DFT results

Formula & Symmetry & Case & experiment & Method & Remark & Result \\
\hline
AlGa4PN3Sb & Cm, No. 8 & - & - & DFT (r2SCAN) & - & mean P–neighbor distance (4 nearest neighbors) 2.308 Å; mean N–neighbor distance (4 nearest neighbors) 2.014 Å \\
ilmenite-type cadmium metastannate & - & - & - & PET-OMAD-S (machine-learned potential) & - & Hill-averaged shear modulus GH 41.25 GPa; Young's modulus (Voigt–Reuss–Hill average) 112.6 GPa; C11 247.9 GPa; C12 134.7 GPa; C13 93.26 GPa; C33 161.3 GPa \\
Sn7Ge3PbSi & P3m1, No. 156 & at a pressure of 4.5 GPa & - & DFT (PBEsol) & - & volume per atom 28.5 A^3/atom \\
ZnHg3MgS5 & R3m, No. 160 & - & - & MACE-MPA-0 (machine-learned potential) & without LO-TO splitting & ω_max(Γ) 340 cm^-1 \\
PtFe5 & Cmmm, No. 65 & - & - & PBEsol+DMFT & - & calculated electronic band gap 0.00 eV \\
SnSi2Ge2 & Cm, No. 8 & at a pressure of 1.5 GPa & - & PET-OMAD-S (machine-learned potential) & without LO-TO splitting & ω_max(Γ) 398 cm^-1 \\
cubic Laves phase Cr2Ta & - & +1% uniaxial strain parallel to [111] & - & hybrid DFT (HSE06) & - & calculated electronic band gap 0.00 eV \\
GeNb2GaSb2 & P-4m2, No. 115 & - & - & DFT (PBEsol) & - & softest optical mode frequency at q = 0 (negative if unstable) 110.6 cm^-1 \\
InAl3As4 & P-43m, No. 215 & at a pressure of 6 GPa & - & DFT (PBEsol) & without LO-TO splitting & ω_max(Γ) 392 cm^-1 \\
Mo5Sc & C2/m, No. 12 & (001) in-plane biaxial strain of +1.5% & - & HSEsol & - & volume per atom 16.0 A^3/atom \\
C3IN & P2_1/m, No. 11 & using the C3BrN cell parameters & - & HSE06+D3 & without LO-TO splitting & ω_max(Γ) 2391 cm^-1 \\
rhombohedral bismuth telluride & - & - & smallest direct gap = 0.18 eV & PBEsol+D3(BJ) & - & calculated direct band gap 0.421 eV \\
AlY2ScN4 & I-4, No. 82 & - & - & MACE-MPA-0 (machine-learned potential) & - & Hill-averaged shear modulus GH 28.73 GPa; Young's modulus (Voigt–Reuss–Hill average) 79.82 GPa; C11 140.1 GPa; C12 117.8 GPa; C13 108.9 GPa; C33 131.3 GPa \\
CuAu-ordered CuInS2 & P-4m2 & - & CuInS2 (chalcopyrite, I-42d): thermal conductivity = 0.037 W/(cm K) & DFT (r2SCAN) & - & softest optical mode frequency at q = 0 (negative if unstable) 65.99 cm^-1; mean κ_lat (T = 300 K) 10.04 W m-1 K-1; κph(300 K) perpendicular to the c axis 10.46 W m-1 K-1; lattice contribution to the c-axis thermal conductivity at 300 K 9.215 W m-1 K-1; orientation-averaged phonon thermal conductivity at 300 K for isotopically pure material 10.10 W m-1 K-1 \\
YBa & P-6m2, No. 187 & - & - & GAM & - & heat of formation 0.34 eV atom⁻¹ \\
Hf2SnGeO8 & Cmm2 & - & - & DFT (PBEsol) & - & softest optical mode frequency at q = 0 (negative if unstable) 83.18 cm^-1; mean high-frequency relative permittivity 4.743; mean κ_lat (T = 300 K) 11.16 W m-1 K-1; orientation-averaged phonon thermal conductivity at 300 K for isotopically pure material 11.26 W m-1 K-1; n∞ (orientational average) 2.178 \\